Computed values

* gallium zinc oxide (amorphous, 5 Ga per 1 Zn), Ga atom (neighbours O at 1.82, 1.86, 1.87 and 1.95 Å; nearest metal Ga at 2.98 Å; 4.5 Å from the defect) at an O vacancy holding one H (charge 0; as H on metal; the missing O was bonded to 3 Ga; nearest metals Ga at 1.5 Å, Ga at 1.8 Å, Ga at 2.1 Å, Ga at 3.2 Å and Ga at 3.7 Å): HSE06 on r2SCAN geometries (remark: a learned potential made the glass; this form is never the stable one in HSE06) s-channel spin population in the atom's projector augmented-wave sphere 0.003 electrons, np↑ − np↓ within the atomic PAW sphere 0.003 electrons, d spin density integrated over the atom's PAW sphere 0.001 electrons